Simulation summary

At the vdW-DF2 level, LaAu₂Sn₂ intermetallic [P4/nmm] shows a theoretical band gap of 0.00 eV. At the HISS level, AgAuCu₂Co₂Sn₂ [Pmmm] (superlattice period 2 + 2) (remark: doubtful: the cell isn't fully relaxed) shows a theoretical band gap of 0.00 eV. According to HSE06, Ca2AgN [Cmcm] has a theoretical band gap of 0.00 eV. At the HSEsol level, GeS₂ [I4̄2d] shows a theoretical band gap of 3.62 eV. As measured, GeS2 (amorphous) has an optical gap of 3.15 eV. At the rMS-RPBEl level, MnVFeSi (manganese vanadium iron silicide) [F4̄3m] (superlattice period 1 + 1) (remark: not the ground state) shows a theoretical band gap of 0.00 eV. According to HSE06, WGe₂ (tungsten germanide) [I4/mmm] has a theoretical band gap of 0.00 eV. According to DD-r2SCANH, ZrO₂ (zirconium oxide) [Pnma] has a theoretical band gap of 6.67 eV. As measured, ZrO2 (phase not stated) has a band gap of 5.6 eV. At the HSE06 level, TaMoVCrC2 [Pm] (1 + 1 superlattice) shows a theoretical band gap of 0.00 eV. According to rSCAN, CoN (cobalt nitride) [F4̄3m] has a theoretical band gap of 0.00 eV. At the HSE06+D3(BJ) level, an ultrathin sheet of InGaSe₂ (indium gallium selenide) (bilayer, 0° twist, Se atop Se) shows a theoretical band gap of 2.06 eV. According to HISS, Ni₂AlSiGe₂ [P1] has a theoretical band gap of 0.00 eV. According to r2SCAN+D3(BJ), TaSeS [R3̄m] (superlattice period 2 + 2) has a theoretical band gap of 0.00 eV. In experiments on TaSeS (phase not stated), the band gap is 0 eV (a metal, no gap). According to HSE06, ZrSnGe₂O₈ [Cmmm] (superlattice period 1 + 1) has a theoretical band gap of 3.76 eV. At the PBEsol level, Fe₂Co₂Al₃Si (iron cobalt aluminum silicide) [P4mm] (superlattice period 2 + 2) shows a theoretical band gap of 0.00 eV. At the r2SCAN level, NbRuIrCu [Pmmm] shows a theoretical band gap of 0.00 eV. According to PBEsol+DMFT, Ni2SnSb [Amm2] has a theoretical band gap of 0.00 eV.